First-principles data

We ran HISS on a vacant indium site near the boundary between the Al2O3 overlayer and arsenic-terminated In0.5Ga0.5As(001) (5.4 Å into the In0.5Ga0.5As from interface 2, the lower As-terminated (001) face of In0.5Ga0.5As against Al2O3, at a site bonded to 4 As, Fermi level at the VBM of In0.5Ga0.5As, against tetragonal In) (remark: one site in one model; the defect moves or rebonds away from this site; a hybrid's energy for a metal is a doubtful reference; not checked against measurements) and found that its E^f (q = +3) is 2.54 eV, its E^f (q = +2) is 2.74 eV and its E^f (q = +1) is 2.85 eV.
When the reactant complex of the gas-phase oxidative addition Rh(EtCp) + CH3CH2I → Rh(C2H5)(EtCp)I (2S+1 = 3) is calculated with PBE0-D3(BJ)//ωB97X-D3(BJ) (remark: not checked against measurements), the H_rel (298 K, separated reactants as zero) is -106.1 kJ mol⁻¹.